GGA-PBEsol gives Rb4K8SbAsBi2 (Imm2, orthorhombic) (at 2 GPa) a distance from As to its farthest first-shell neighbor of 3.378 Å and a ΔV/V_0 of -12.38 %.